1. c-zirconium dioxide: revPBE (remark: without LO-TO splitting) highest optical phonon frequency at Γ 547 cm⁻¹ [experiment: ZrO2 (monoclinic, P21/c): highest zone-centre phonon 757 cm⁻¹ (highest Raman-active mode, Raman spectroscopy)]
2. Mo2 Se8 Ti1 W1 (space group No. 6): DFT-PBE density of states within about 0.4 eV of the Fermi energy 0.423 states/eV per atom
3. Hf1 Si8 Ti7 (space group No. 69), biaxial ε<sub>∥</sub> = +3%, (100) plane: DFT-PBEsol volume per atom 15.0 Å³ per atom
4. Ni1 Rh1 Si1 Zn1 (space group No. 216), external pressure of 6 GPa: SCAN volume per atom 11.9 Å³ per atom
5. Ge1 S4 Sb2 (space group No. 160): rev-vdW-DF2 volume per atom 23.2 Å³ per atom
6. Hf1 Mo1 Si4 Ti2 (space group No. 25): LAK theoretical energy gap 0.00 eV
7. Al2 As1 Ga2 P3 (space group No. 38), sheared by +1.8% between the [001] and [010] axes: GW (G0W0@PBE) theoretical energy gap 1.95 eV
8. Ba2LaCu3O7 (space group Pmmm), -3% uniaxial strain along [001]: DFT-PBE theoretical energy gap 0.00 eV
9. Hf3 N5 Ti1 Zr1 (space group No. 44), biaxial ε<sub>∥</sub> = -0.75%, (001) plane: DFT-PBE density of states within about 0.2 eV of the Fermi energy 0.335 states/eV per atom, strain energy 2.116 meV atom⁻¹, average in-plane stress (σ<sub>xx</sub> + σ<sub>yy</sub>)/2 (tensile > 0) -3.996 GPa
10. Mo1 Nb1 Se4 (space group No. 187), +1.5% biaxial strain parallel to (0001), zero out-of-plane strain: GFN1-xTB (tight binding) (remark: doubtful: it relaxed to a cell whose proportions differ from the given one's by over 8%) density of states within about 0.2 eV of the Fermi energy 0.829 states/eV per atom, strain energy 3.909 meV atom⁻¹, average in-plane stress (σ<sub>xx</sub> + σ<sub>yy</sub>)/2 (tensile > 0) 2.085 GPa
11. Bi2 Li5 Na1 (space group No. 156), using the NaLi<sub>5</sub>Sb<sub>2</sub> cell parameters: AM05 theoretical minimum direct band gap 0.628 eV
12. Al1 As1 Ga3 P3 (space group No. 8), biaxial ε<sub>∥</sub> = +1.5%, (001) plane: DFT-r2SCAN (remark: doubtful) electron band mass 0.24 m_0
13. BaPbZrHfO6 (space group I-4): DFT-r2SCAN (remark: doubtful) electron band mass 0.47 m_0
14. Ag1 Bi1 O12 Ta4 (space group No. 2): DFT-PBE volume per atom 17.2 Å³ per atom
15. Li2 O8 Pd3 Se1 (space group No. 166): DFT-PBE volume per atom 11.8 Å³ per atom
16. gold (Au): DFT (LDA) K<sub>0</sub> 193 GPa [experiment: bulk modulus 167 GPa (fcc, commercial purity)]
17. Al1 B1 N2 (space group No. 25), external pressure of 3 GPa: r2SCAN+D3(BJ) (remark: doubtful) hole effective mass m<sub>h</sub>* harmonically averaged over directions 1.101 m_0
18. Au3 Sn1 (space group No. 187): DFT (LDA) a 3.007 Å, unit-cell parameter c 9.459 Å, D<sub>calc</sub> 15.91 g/cm3, mean NN distance 2.896 Å, shortest Sn–X distance (X in the first shell) 3.007 Å, longest center-to-vertex distance in the Sn coordination polyhedron 3.009 Å
19. Hg4 S1 Se3 (space group No. 156): DFT-PBEsol ΔH<sub>f</sub> -0.20 eV per atom
20. As4 Ca1 Ni4 Sr1 (space group No. 12), under uniaxial strain of +2% in the [100] direction: DFT-PBEsol a 10.97 Å, lattice parameter b 4.062 Å, unit-cell parameter c 8.145 Å, D<sub>calc</sub> 6.561 g/cm3, mean NN distance 2.498 Å, shortest As–X distance (X in the first shell) 2.323 Å
21. B3 N4 Sb1 (space group No. 25): rev-vdW-DF2 density of states within about 0.2 eV of the Fermi energy 0.216 states/eV per atom
22. cadmium germanium phosphide chalcopyrite, uniaxial strain ∥ [100]: +1.5%, transverse dimensions constant: HSE06@PBE theoretical energy gap 1.43 eV [experiment: CdGeP2 (chalcopyrite, I-42d): band gap 1.72 eV (300 K, direct, undoped)]
23. Au2 Ni5 (space group No. 12), -3% biaxial strain parallel to (001), zero out-of-plane strain: DFT-PBEsol theoretical energy gap 0.00 eV
24. RbCdBr3 (space group P63/mmc): DFT-r2SCAN volume per atom 33.9 Å³ per atom
25. rock-salt PbTe (space group Fm-3m), +1% biaxial strain in the (001) plane, other dimensions held: DFT (LDA) theoretical minimum direct band gap 0.588 eV [experiment: unstrained PbTe (rocksalt, Fm-3m): smallest direct gap 0.32 eV (300 K)]
26. C5 Pb1 Si5 Sn1 (space group No. 6): DFT-PBEsol mean distance d<sub>avg</sub> of the 4 nearest atoms from the Pb site 2.852 Å
27. cubic indium(III) nitride: DFT-HSE06 theoretical energy gap 0.47 eV [experiment: band gap 0.61 eV (zincblende, direct)]
28. KLiTa2O6 (space group R3): MACE-MPA-0 (machine-learned potential) (remark: without LO-TO splitting) highest optical phonon frequency at Γ 908 cm⁻¹
29. rutile germania: PBE+D3(BJ) ΔH<sub>f</sub> -1.66 eV per atom [experiment: formation enthalpy -580 kJ/mol (tetragonal, 298 K)]
30. pyrochlore indium germanate, external pressure of 4.5 GPa: DFT-r2SCAN theoretical energy gap 2.21 eV [experiment: In2Ge2O7 (C2/m) at ambient pressure: band gap 4.43 eV]
31. Co2 Ni2 Si5 Ti3 (space group No. 25): DFT-r2SCAN density of states within about 0.4 eV of the Fermi energy 0.373 states/eV per atom
32. Al1 Lu1 O6 Sc2 (space group No. 146): DFT-r2SCAN shear modulus (VRH average) 90.03 GPa, polycrystalline Young's modulus (Hill) 234.1 GPa, elastic tensor component C<sub>11</sub> 343.2 GPa, elastic tensor component C<sub>12</sub> 161.9 GPa, elastic tensor component C<sub>13</sub> 121.1 GPa